Computed values

NiY2SiO6 in R-3, no. 148 / HSE06 hybrid DFT / magnetic moment per atom: 0.20 Bohr magnetons per atom
ordered GaP0.6As0.4 in Imm2, no. 44 / optB88-vdW / conduction-band effective mass: 0.06 m_e
SrRhAs in P63/mmc, no. 194 / GAM / electronic DOS in a window of about ±0.2 eV centered on the Fermi energy: 1.019 states/eV per atom / Voigt–Reuss–Hill shear modulus: 23.69 GPa / isotropic Young's modulus in the Voigt–Reuss–Hill (VRH) scheme: 62.92 GPa / elastic stiffness coefficient c11: 120.9 GPa / elastic stiffness coefficient c12: 78.04 GPa / elastic stiffness coefficient c13: 31.90 GPa
NaAg3ZrTe4 in P-43m / r2SCAN meta-GGA / hole effective mass (harmonic mean over directions): 0.516 m_e
Li2TlGaTe4 in I-4 / HSE06 hybrid DFT / calculated lowest direct bandgap: 1.750 eV / hole effective mass (harmonic mean over directions): 0.419 m_e
SrZrAsPO8 in Cm, no. 8 / DFT (PBEsol) / atomic volume: 14.4 Å³/atom
Ba3Ti2O7 in I4/mmm, no. 139 / rigid-ion Morse (force field) (remark: without LO-TO splitting) / highest-frequency Γ mode without LO–TO splitting: 696 cm⁻¹
Zr2CoNi in P21/m, +0.5% biaxial strain in the (001) plane / HSE06 hybrid DFT / atomic volume: 16.1 Å³/atom